{"compound": "the gas-phase ligand exchange In(CH3)3 + GeH4 → InH(CH3)2 + GeH3CH3", "method": "ωB97X-D3(BJ)", "d(In–H) of the new bond in the first product [Å]": 1.74, "MBO(In–H) for the new bond in the first product": 0.93, "Hirshfeld charge of In in the first product [e]": 0.55, "Ge-C distance (new bond, second product) [Å]": 1.95, "Mayer bond order of the new Ge-C bond in the second product": 1.06, "q_Hirshfeld(Ge) in product 2 [e]": 0.28}
{"compound": "gas-phase ligand exchange between InHCl2 and SiH4 to form InH2Cl and SiH3Cl", "method": "ωB97X-D3(BJ)", "d(In–H) of the new bond in the first product [Å]": 1.70, "MBO(In–H) for the new bond in the first product": 0.95, "Hirshfeld charge of In in the first product [e]": 0.55, "Si-Cl distance (new bond, second product) [Å]": 2.05, "Mayer bond order of the new Si-Cl bond in the second product": 1.13, "q_Hirshfeld(Si) in product 2 [e]": 0.34}